When VSe2 (space group P-6m2) is calculated with r2SCAN+rVV10 with the gap of HSE06, with independent particles, the film's extinction coefficient k at 365 nm is 1.49 and the film's refractive index n at 365 nm is 3.73.
When Tb2PtAl6Si4 (space group R-3m) is calculated with r2SCAN, with independent particles, the film's extinction coefficient k at 365 nm is 2.60 and the film's refractive index n at 365 nm is 2.84.
We ran r2SCAN+U with the gap of HSE06, with independent particles on Mo$_{4}$Gd$_{2}$O$_{15}$ (space group P$\bar{1}$) and found that its film's extinction coefficient k at 365 nm is 0.00 and its film's refractive index n at 365 nm is 2.27.
When CuGdSb$_{2}$ (space group P4/nmm) is calculated with r2SCAN, with independent particles, the film's extinction coefficient k at 365 nm is 2.82 and the film's refractive index n at 365 nm is 2.71.
We ran r2SCAN+U with the gap of HSE06, with independent particles on ZnNi3B4O10 (space group P1) and found that its film's extinction coefficient k at 365 nm is 0.00 and its film's refractive index n at 365 nm is 1.84.
When VZn$_{2}$O$_{4}$ (space group P4$_{1}$22) is calculated with r2SCAN+rVV10 with the gap of HSE06, with independent particles, the film's extinction coefficient k at 365 nm is 0.32 and the film's refractive index n at 365 nm is 2.01.
We ran r2SCAN, with independent particles on Cu$_{2}$Gd (space group Imma) and found that its film's extinction coefficient k at 365 nm is 2.49 and its film's refractive index n at 365 nm is 1.88.
When Ta11Al4 (space group P2/m) is calculated with r2SCAN, with independent particles, the film's extinction coefficient k at 365 nm is 2.76 and the film's refractive index n at 365 nm is 2.46.
When Al$_{3}$Mg$_{9}$Sr (space group C2/m) is calculated with r2SCAN, with independent particles, the film's extinction coefficient k at 365 nm is 3.32 and the film's refractive index n at 365 nm is 0.67.
We ran r2SCAN, with independent particles on Ba2PdSi3 (space group Fmmm) and found that its film's extinction coefficient k at 365 nm is 2.13 and its film's refractive index n at 365 nm is 2.63.
When IrRuO$_{4}$ (space group Cmmm) is calculated with r2SCAN, with independent particles, the film's extinction coefficient k at 365 nm is 1.08 and the film's refractive index n at 365 nm is 2.65.
We ran r2SCAN+rVV10 with the gap of HSE06, with independent particles on In$_{2}$SbAs (space group I$\bar{4}$2d) and found that its film's extinction coefficient k at 365 nm is 1.47 and its film's refractive index n at 365 nm is 3.44.